DFT results

[transition-state theory on HSE06-D3(BJ)//r2SCAN+rVV10] α-cristobalite SiO₂(101) slab with 4.9 single Si–OH groups per square nanometer of surface, reaction O-SiHCl2* + OH → O-SiCl2* + H2O (hydrogen abstraction by a radical; following O-H* + SiHCl3 → O-SiHCl2* + HCl; the grafted Si is bonded to one O of the surface), in-plane supercell area of 1.63 nm² (remark: not checked against measurements; a higher saddle may lie on the way; depends by tenths of an eV on whether the radical is hydrogen-bonded; depends on whether the radical takes a hydrogen bond; the saddle covers only a later part of the step): log10 of the unimolecular rate constant in s⁻¹ from the start of the path, 100 °C = -5.2, log10 of the unimolecular rate constant in s⁻¹ from the start of the path, 200 °C = -1.6, log10 of the unimolecular rate constant in s⁻¹ from the start of the path, 300 °C = 0.7, log10 of the unimolecular rate constant in s⁻¹ from the start of the path, 400 °C = 2.3
[transition-state theory on r2SCAN+rVV10] β-Si₃N₄(0001) (NH₂: 6.0 nm⁻², NH: 6.0 nm⁻²), etch step (*N)2(*NH)GeF + HF(g) + H2O(g) → (*N)2GeF2···*NH2 + H2O(g) (HF adding across the Ge-N back bond (to *NH), with H2O as the proton's relay; Ge in place of the reacting Si atom), simulation cell of 1.50 nm² (remark: this method missed its lab check on barriers; a proton is already shared or passed in the adsorbed state): common logarithm of the rate coefficient in s⁻¹ for crossing the barrier from the adsorbed state at 25 °C = -5.0, common logarithm of the rate coefficient in s⁻¹ for crossing the barrier from the adsorbed state at 250 °C = 2.2, common logarithm of the rate coefficient in s⁻¹ for crossing the barrier from the adsorbed state at 600 °C = 6.1